First-principles data

PBE gives cubic Ca-Pd-In compound Ca2PdIn (Fm-3m, No. 225) a net magnetization of 0.0 Bohr magnetons per atom. r2SCAN gives MgAl3ZrN5 (R3m) a net magnetization of 0.0 Bohr magnetons per atom.